Calculated properties

| Formula | Symmetry | System | Theory | Remark | Result |
|---|---|---|---|---|---|
| Rb4I3BrF4 | Amm2 | +1.5% uniaxial strain along [001] | r²SCAN | - | V/N 29.8 Å³ per atom |
| NbTiC2 | P4/mmm | on the lattice of ZrTiC2 | PBEsol | - | D(E) averaged from about 0.2 eV below to about 0.2 eV above E_F 0.348 states/eV per atom; mean magnitude of the group velocity on the Fermi surface 5.944 10⁵ m/s; polarization-averaged intraband plasma energy 5.604 eV; free-carrier plasma energy in the ab plane 5.540 eV; intraband plasma energy for polarisation parallel to the c axis 5.729 eV; direction-averaged ρλ 10.10 10⁻¹⁶ Ω m² |
| Pb3MgS2Se2 | R3m | - | HSE06 | - | calculated direct band gap 0.928 eV |
| Be4ZrTi | Immm | +0.5% biaxial strain in the (001) plane | HISS | - | calculated band gap E_g 0.00 eV |
| In2PSb | R3m | - | LDA | - | formation enthalpy -0.11 eV per atom |
| MgNiP | P4/nmm | - | PBEsol | without LO-TO splitting | highest Γ-point phonon frequency 352 cm⁻¹ |
| Ca6InGaO2 | Fm-3m | at 1 GPa | r²SCAN | - | D(E) averaged from about 0.2 eV below to about 0.2 eV above E_F 0.670 states/eV per atom |
| W3Te | Pm-3n | - | PET-OMAD-S (machine-learned potential) | without LO-TO splitting | highest Γ-point phonon frequency 219 cm⁻¹ |
| MgZn5Te2Se4 | Cm | - | PBEsol | - | V/N 24.8 Å³ per atom |
| W2SSe3 | P3m1 | - | r2SCAN+rVV10 | - | maximum zone-centre phonon frequency ω_max of the modelled cell 417.8 cm⁻¹ |
| SrCuFeB2 | I-4m2 | - | SevenNet-l3i5 (machine-learned potential) | - | incompressibility 89 GPa |
| WSnPtS6 | Cm | - | r2SCAN+rVV10 | without LO-TO splitting | highest Γ-point phonon frequency 373 cm⁻¹ |
| FrPtF6 | R-3m | biaxially strained by -1% in the (0001) plane | HSE06 | doubtful: the cell isn't fully relaxed; without LO-TO splitting | highest Γ-point phonon frequency 646 cm⁻¹ |
| MgBeSbH | P3m1 | - | PBEsol+D3(BJ) | - | D(E) averaged from about 0.2 eV below to about 0.2 eV above E_F 0.131 states/eV per atom |
| TiAlO3 | R-3 | - | PBEsol | - | D(E) averaged from about 0.2 eV below to about 0.2 eV above E_F 0.388 states/eV per atom; spin polarization P close to the Fermi level 97.41 %; maximum site-projected spin moment 0.696 μ_B |
| Pb3Zn3Te5Se | Cm | - | r2SCAN+rVV10 | doubtful | effective mass of electrons 0.27 m_0 |
| Mg3Pt2Au | P4/mmm | biaxially strained by -0.75% in the (110) plane | HSE06 | - | V/N 16.0 Å³ per atom |
| carbon | R-3m | [1-100], [0001] shear strain component = +3.6% | vdW-DF3-opt1 | doubtful | lowest Γ-point phonon frequency excluding acoustic modes (imaginary reported as negative) 30.52 cm⁻¹ |
| NbNi2 | Cmcm | - | LDA (VWN) | - | D(E) averaged from about 0.4 eV below to about 0.4 eV above E_F 0.674 states/eV per atom |
| ZrTi2CuN | P4/mmm | - | HSE06 | - | elastic stiffness constant C33 381.5 GPa; elastic stiffness constant C44 85.93 GPa; polycrystalline Poisson's ratio ν (Hill average) 0.248; longitudinal sound speed in the polycrystalline material 7.241 km s⁻¹; polycrystalline transverse sound velocity 4.190 km s⁻¹; Debye temperature from elastic constants 567.3 K |
| Zr3V3C2N4 | P3m1 | - | HSE06 | - | formation enthalpy -1.14 eV per atom |
| AuSbS3 | Cmc21 | - | HSE06+D3(BJ) | - | V/N 22.7 Å³ per atom |
| NbZr2SiC4 | P3m1 | - | PBEsol | - | V/N 14.0 Å³ per atom |
| pyrochlore lutetium stannate | - | - | HSE06 | - | calculated band gap E_g 4.42 eV |